Crystal, Space group, System, Theory, Result, expt.
Sc3Ni5Cu7Cd3, No. 186, -, r²SCAN+rVV10, crystallographic density D_x 8.19 g/cm3; E_hull (compound itself excluded from the hull) 10 meV/atom; crystal binding energy relative to isolated atoms 4.17 eV per atom; DOS(E_F) 0.58 per eV per atom, -
IrMoO5, No. 2, -, r²SCAN+rVV10, crystallographic density D_x 7.78 g/cm3; E_hull (compound itself excluded from the hull) 35 meV/atom; crystal binding energy relative to isolated atoms 5.56 eV per atom; DOS(E_F) 0.25 per eV per atom, -
BaLaAgFeO5, No. 129, -, r²SCAN+U, crystallographic density D_x 6.64 g/cm3; E_hull (compound itself excluded from the hull) 35 meV/atom; DOS(E_F) 0.05 per eV per atom, -
Ga2HfO5, C2/c, -, r²SCAN, crystallographic density D_x 7.56 g/cm3; E_hull (compound itself excluded from the hull) 111 meV/atom; crystal binding energy relative to isolated atoms 5.90 eV per atom, -
Cs4Pb4B4Se13, No. 1, ISPIN = 1, r²SCAN+rVV10, crystallographic density D_x 5.00 g/cm3; crystal binding energy relative to isolated atoms 3.71 eV per atom, -
Cu2Hg2SiSe5, C2, -, r²SCAN+rVV10, crystallographic density D_x 6.75 g/cm3; E_hull (compound itself excluded from the hull) 17 meV/atom; crystal binding energy relative to isolated atoms 3.11 eV per atom, -
Cu5(BO3)Se, No. 14, -, r²SCAN+rVV10, crystallographic density D_x 5.68 g/cm3; E_hull (compound itself excluded from the hull) 140 meV/atom; crystal binding energy relative to isolated atoms 4.63 eV per atom, -
Li2CoFeAlS5, No. 1, -, r²SCAN, crystallographic density D_x 2.70 g/cm3; E_hull (compound itself excluded from the hull) 48 meV/atom; crystal binding energy relative to isolated atoms 4.12 eV per atom, -
Mg2ZnO3, No. 36, -, r²SCAN, crystallographic density D_x 3.80 g/cm3; E_hull (compound itself excluded from the hull) 73 meV/atom; crystal binding energy relative to isolated atoms 4.69 eV per atom, -
YBeVO4, No. 11, -, r²SCAN, crystallographic density D_x 4.84 g/cm3; E_hull (compound itself excluded from the hull) 139 meV/atom; crystal binding energy relative to isolated atoms 6.49 eV per atom, -
Y4GaN5, No. 14, -, r²SCAN, crystallographic density D_x 5.74 g/cm3; E_hull (compound itself excluded from the hull) 101 meV/atom; crystal binding energy relative to isolated atoms 5.92 eV per atom, -
SrTi2H6, P-1, -, r²SCAN, crystallographic density D_x 3.11 g/cm3; E_hull (compound itself excluded from the hull) 161 meV/atom; crystal binding energy relative to isolated atoms 3.22 eV per atom; DOS(E_F) 0.15 per eV per atom, -
Sr2LuYAl2Ti2O12, No. 1, -, r²SCAN, crystallographic density D_x 5.92 g/cm3; E_hull (compound itself excluded from the hull) 46 meV/atom; crystal binding energy relative to isolated atoms 6.63 eV per atom, -
WMoN4, P-6m2, -, r²SCAN, crystallographic density D_x 9.80 g/cm3, -
Ti4MnInGa2, No. 47, -, r²SCAN, crystallographic density D_x 6.26 g/cm3; crystal binding energy relative to isolated atoms 4.09 eV per atom; DOS(E_F) 0.75 per eV per atom, -
CuTi2SbO6, No. 61, -, r²SCAN+rVV10, crystallographic density D_x 5.47 g/cm3; E_hull (compound itself excluded from the hull) 75 meV/atom; crystal binding energy relative to isolated atoms 5.81 eV per atom, -
ZnO, No. 205, -, r²SCAN, crystallographic density D_x 6.24 g/cm3; E_hull (compound itself excluded from the hull) 157 meV/atom; crystal binding energy relative to isolated atoms 3.64 eV per atom, "ZnO (P63mc): density 5.66 g/cm³ (300 K), cohesive energy 174 kcal/mol (four-coordinate structure)"
Ti2TaN2, No. 2, -, r²SCAN, crystallographic density D_x 8.83 g/cm3; E_hull (compound itself excluded from the hull) 8 meV/atom; crystal binding energy relative to isolated atoms 6.94 eV per atom; DOS(E_F) 0.36 per eV per atom, -
Ca3Ti3Cu4, No. 38, -, r²SCAN, crystallographic density D_x 4.00 g/cm3; E_hull (compound itself excluded from the hull) 66 meV/atom; crystal binding energy relative to isolated atoms 3.63 eV per atom; DOS(E_F) 0.71 per eV per atom, -
BaGa5Si3, P4mm, -, r²SCAN, crystallographic density D_x 4.70 g/cm3; E_hull (compound itself excluded from the hull) 163 meV/atom; crystal binding energy relative to isolated atoms 3.48 eV per atom; DOS(E_F) 0.25 per eV per atom, -
PdZrO3, P-1, -, r²SCAN, crystallographic density D_x 6.80 g/cm3; E_hull (compound itself excluded from the hull) 67 meV/atom, -
SrTaCu2As3, P42/mnm, -, r²SCAN, crystallographic density D_x 6.80 g/cm3; crystal binding energy relative to isolated atoms 4.28 eV per atom; DOS(E_F) 0.011 per eV per atom, -
Fe3Co2, No. 166, -, r²SCAN, crystallographic density D_x 8.32 g/cm3; E_hull (compound itself excluded from the hull) 3 meV/atom; crystal binding energy relative to isolated atoms 4.88 eV per atom; DOS(E_F) 0.17 per eV per atom, -
MnZnSb, No. 11, -, r²SCAN+rVV10, crystallographic density D_x 7.24 g/cm3; crystal binding energy relative to isolated atoms 2.78 eV per atom; DOS(E_F) 0.39 per eV per atom, "MnZnSb (ZrSiSe type, P4/nmm): density 7.11 g/cm³ (refined occupancies Mn 0.889, Zn 0.942, X-ray diffraction)"